RbNaZnS2 [C2/c], neutral Rb vacancy, 30-atom cell; DFT-PBEsol (remark: doubtful); net spin moment of the cell 0.301 μB; largest spin moment on one atom 0.021 μB
beta′-molybdic anhydride [P21/c, monoclinic], zinc dopant on a molybdenum site (site 2 of 2), 1/8 substitution; DFT-PBEsol; net spin moment of the cell 4 μB; largest spin moment on one atom 1.101 μB
alpha-La2W2O9, molybdenum dopant on a lanthanum site (site 1 of 2), 1/4 substitution; DFT-PBEsol; net spin moment of the cell 3 μB; largest spin moment on one atom 1.588 μB
B3 Ga2 N5 [Cm, monoclinic], zinc dopant on a gallium site (site 1 of 2), 1/6 substitution; vdW-DF-cx (remark: doubtful); net spin moment of the cell 0.332 μB; largest spin moment on one atom 0.069 μB
NaBaIrH6 [F-43m], Ru substituting for Ir, 1 in 4; MS0; net spin moment of the cell 1 μB; largest spin moment on one atom 0.924 μB
Li1 Nb1 O6 Sc2 [R3, rhombohedral], neutral niobium vacancy, calculated in a cell of 40 atoms; DFT-PBEsol; net spin moment of the cell 5 μB; largest spin moment on one atom 0.643 μB
RbLiCl2 [P4/nmm], neutral Cl interstitial, 32-atom cell; r²SCAN+rVV10; net spin moment of the cell 1 μB; largest spin moment on one atom 0.511 μB
Mo2 S1 Se2 Te1 [P3m1, trigonal], neutral molybdenum vacancy (next to 3 S and 3 Se), calculated in a cell of 24 atoms; rSCAN (remark: doubtful: the moment doesn't fit the electron count, so bands are partly filled on this k-mesh); net spin moment of the cell 1.873 μB; largest spin moment on one atom 0.343 μB
copper(II) orthovanadate [P21/c, monoclinic], tungsten dopant on a vanadium site, 1/4 substitution; r²SCAN+rVV10 (remark: not the ground state); net spin moment of the cell 5 μB; largest spin moment on one atom 0.638 μB
Al1 C2 Mn4 Sn1 [P-6m2, hexagonal], neutral aluminum vacancy, calculated in a cell of 32 atoms; BLYP (remark: not the ground state; doubtful); net spin moment of the cell 34.32 μB
NaAgV2O4F4 [P2/c], Pb substituting for Ag, 1 in 4; DFT-PBEsol; net spin moment of the cell 1 μB; largest spin moment on one atom 0.254 μB
Mo4 S7 Te1 [P3m1, trigonal], iron dopant on a molybdenum site (site 4 of 4), 1/12 substitution; r²SCAN+rVV10; net spin moment of the cell 2.001 μB; largest spin moment on one atom 2.567 μB
Al2 In2 N5 Sc1 [Imm2, orthorhombic], cadmium dopant on an aluminum site, 1/10 substitution; r²SCAN+rVV10; net spin moment of the cell 1 μB; largest spin moment on one atom 0.455 μB
Ga2 In3 P5 [C2, monoclinic], neutral indium vacancy (site 2 of 2), calculated in a cell of 30 atoms; DFT-PBEsol; net spin moment of the cell 1.031 μB; largest spin moment on one atom 0.140 μB
B6 Br1 K3 O10 [R3m, rhombohedral], strontium dopant on a potassium site, 1/6 substitution; DFT (r2SCAN); net spin moment of the cell 1 μB; largest spin moment on one atom 0.121 μB
beta1-K2ThF6, neutral fluorine vacancy (10-fold site), calculated in a cell of 27 atoms; DFT-PBEsol; net spin moment of the cell 1 μB; largest spin moment on one atom 0.112 μB